RPBE//rev-vdW-DF2 run on the reaction HCHO* → HCO* + H* on Mo(110) (remark: not checked against measurements) finished: reaction energy (each species adsorbed separately) = -0.42 eV